Computed values

Ti5V(PO4)6 (space group P1) was studied in r2SCAN+U, where its minimum P–O interatomic distance equals 1.50 Å, its minimum Ti–O interatomic distance equals 1.93 Å and its minimum V–O interatomic distance equals 1.93 Å.
Within r2SCAN, Rh$_4$Ni$_3$Mn (space group Pmma) is found to have a formation energy of -0.06 eV per atom.
Na2SrOsO6 (space group P21/c) was studied in r2SCAN, where its electron effective mass equals 0.87 mₑ.
Within r2SCAN, In$_2$Zr$_6$S (space group Fm-3m) is found to have a shear modulus G of 40.2 GPa, a Young's modulus E of 107 GPa, a lateral contraction ratio ν of 0.33, a calculated density of 6.67 g/cm^3, a bulk modulus B of 105 GPa and a universal anisotropy of 0.45.